Computed values

Th2ScH6 (P-3m1) by r2SCAN+rVV10 -> K$_{0}$ 90 GPa
Ba3MoB2O9 (Cm) by DFT (r2SCAN) -> K$_{0}$ 64 GPa
hexagonal rhenium diboride (P6$_{3}$/mmc, #194) by DFT (r2SCAN) -> K$_{0}$ 354 GPa; vs experiment: bulk modulus 334 GPa
FeAlO(PO$_{4}$) (C2/m, #12) by DFT (r2SCAN) -> K$_{0}$ 90 GPa
TiF3 (Pm-3m) by DFT (PBE) -> K$_{0}$ 102 GPa
Pt$_{2}$HgZn (P4/mmm, #123) by DFT (r2SCAN) -> K$_{0}$ 175 GPa
MoCoB (P$\bar{6}$2m, #189) by DFT (r2SCAN) -> K$_{0}$ 300 GPa
Tl3GeTe3 (P-1), no spin by r2SCAN+rVV10 -> K$_{0}$ 20 GPa
LaNiPO (P4/nmm, #129) by DFT (r2SCAN) -> K$_{0}$ 103 GPa
Ti$_{5}$B$_{6}$H$_{6}$ (P$\bar{6}$m2, #187) by DFT (PBE) -> K$_{0}$ 185 GPa
ThScAl (I4/mmm, #139) by DFT (r2SCAN) -> K$_{0}$ 66 GPa
D019 Mn$_{3}$Ga (P6$_{3}$/mmc, #194) by DFT (r2SCAN) -> K$_{0}$ 86 GPa
ScRu2In (Fm-3m) by DFT (r2SCAN) -> K$_{0}$ 167 GPa
Hg$_{2}$GeTe$_{4}$ (I$\bar{4}$, #82) by r2SCAN+rVV10 -> K$_{0}$ 33 GPa
ZrPtSi (Pnma, #62) by DFT (r2SCAN) -> K$_{0}$ 197 GPa
Al3CrO6 (Cm) by r2SCAN+U -> K$_{0}$ 200 GPa